Simulation summary

At the r2SCAN+D3(BJ) level, a ScSbTe(100) slab (space group I4/mmm) (4.1 Å thin film) shows a CBM depth below vacuum of 4.2 eV.
According to LDA, a MgSnN2(110) slab (space group I-42d) (8.5 Å thin film) has a CBM depth below vacuum of 4.7 eV.
According to N12-SX, the (010) surface of In4GaAs3Sb2 (space group Cm) (6.6 Å film) has a CBM depth below vacuum of 4.1 eV.
At the MS2 level, the (010) surface of Al5As3Sb2 (space group Cm) (4.2 Å film) shows a CBM depth below vacuum of 3.6 eV.
According to r2SCAN+SOC, a rhombohedral BaBiO3(10-10) slab (7.1 Å thin film) has a CBM depth below vacuum of 3.9 eV.
According to LDA, an alpha-cristobalite GeO2(100) slab (12.5 Å thin film) has a CBM depth below vacuum of 5.2 eV.
At the PBEsol level, a Cs2Tl3Cl5(100) slab (space group C2/m) (13.3 Å thin film) shows a CBM depth below vacuum of 2.1 eV.
According to HSE06, a KRhTe2(11-20) slab (space group R3m) (8.2 Å thin film) has a CBM depth below vacuum of 3.2 eV.
At the HSEsol level, the (001) surface of Ba2GeO4 (space group I4/mmm) (12.9 Å film) shows a CBM depth below vacuum of 0.6 eV.
According to rVV10, a sheet of VSe2H (space group R3m) (3 layers) has a CBM depth below vacuum of 4.6 eV.
According to MS-PBEl, a FrInO2(110) slab (space group I-42d) (20.2 Å thin film) (remark: doubtful: the cell may not be fully relaxed) has a CBM depth below vacuum of 2.6 eV.
According to HSE06, a β-RbCuC2(110) slab (9.5 Å thin film) has a CBM depth below vacuum of 2.1 eV.
At the r2SCAN level, a Ge2HfTiO6(11-20) slab (space group R3m) (11.2 Å thin film) shows a CBM depth below vacuum of 2.7 eV.
According to rVV10, a two-dimensional crystal of Hf3Zr2S4Se6 (space group Cm) (number of layers: 1) has a CBM depth below vacuum of 5.2 eV.
According to r2SCAN+D3(BJ), a MgSO4(100) slab (space group I-4) (10.4 Å thin film) has a CBM depth below vacuum of 3.0 eV.
According to vdW-DF2, the (110) surface of Ba2CaRuO6 (space group Fm-3m) (5.9 Å film) (remark: not the ground state) has a CBM depth below vacuum of 3.5 eV.
According to HISS+SOC, the (11-20) surface of Ca4N2BrI (space group R-3m) (9.3 Å film) has a CBM depth below vacuum of 1.9 eV.
According to HSE06, the (010) surface of Na2PtS2 (space group Immm) (9.9 Å film) has a CBM depth below vacuum of 4.5 eV.
At the r2SCAN+rVV10 level, a Mg2HfO4(100) slab (space group C2/m) (15.8 Å thin film) shows a CBM depth below vacuum of 2.1 eV.
According to vdW-DF, the (10-10) surface of Rb2NaIrBr6 (space group P-3m1) (12.7 Å film) has a CBM depth below vacuum of 2.8 eV.
According to r2SCAN, neutral germanium on the iodine site (next to 1 Ge and 2 Sr) in a sheet of SrGe2I6 (27 atoms/cell) has a CBM depth below vacuum of 4.6 eV.
According to PBEsol, the (11-20) surface of MgPbSSe (space group P-6m2) (3.9 Å film) has a CBM depth below vacuum of 3.4 eV.
At the TASK level, a corundum-type In2O3(11-20) slab (11.0 Å thin film) shows a CBM depth below vacuum of 4.8 eV. In the lab, In2O3 (Ia-3) shows an electron affinity of 4.5 eV.
According to r2SCAN+rVV10+SOC, a sheet of W4MoS7Se3 (space group Cm) (2 layers) (remark: doubtful) has a CBM depth below vacuum of 4.3 eV.